Crystal, Symmetry, System, Functional, Remark, Electron affinity [eV], experiment
monoclinic ordered Si2.5Ge1.5C(010) slab, #8, t_film = 3.5 Å, DFT-PBEsol, -, 4.4, -
rhombohedral molybdenum disulphide, -, "sheet, 1 ML", revPBE, -, 4.0, MoS2 (P63/mmc): electron affinity = 4 eV
monoclinic Sc2Sb2SeTe5, #8, "sheet, 1 ML", DFT-PBEsol, doubtful, 4.8, -
orthorhombic Al2GaP2As(010) slab, #44, t_film = 5.9 Å, PBEsol+D3(BJ), -, 5.1, -
Sc2InN3, -, "(001) film, about 10 Å thick ({110} on the underlying cubic axes), with Al for the outermost Sc", revPBE, -, 4.5, -
Janus SnSSe, #156, "sheet, 4L", HSE06@PBE, doubtful, 5.8, -
rhombohedral ordered Mg0.5Hg0.5Se(11-20) slab, #160, t_film = 8.6 Å, HSE06@PBE, -, 4.2, -
InGa2P2As, Cm, "(010) surface, 8.0 Å film", DFT-r2SCAN, -, 3.9, -
orthorhombic MgHf2O5(001) slab, #63, t_film = 10.4 Å, rSCAN, -, 1.6, -
orthorhombic BiSbS2I2, #26, "sheet, 1 ML", DFT-HSE06, -, 4.3, -
orthorhombic KLaHf2O6(100) slab, #44, t_film = 5.9 Å, DFT-PBEsol, -, 1.6, -
hexagonal boron nitride, #187, "sheet, 3L", HSE06@PBE, -, 0.9, "BN (cubic, F-43m): electron affinity = -0.3 eV"
rhombohedral CdZnSeTe(11-20) slab, #160, t_film = 4.4 Å, HSE06@PBE, -, 3.3, -
chalcopyrite CdGeP2, I-42d, "(110) surface, 4.0 Å film", DFT-r2SCAN, -, 4.4, "CdGeP2 (chalcopyrite, I-42d): electron affinity = 3.98 eV"
tetragonal lithium gallate(110) slab, #123, t_film = 8.5 Å, DFT-r2SCAN, -, 4.7, -
LuScSbBi, -, "(11-20) film, ~9 Å thick, outermost Bi replaced by P", HSEsol, -, 3.8, -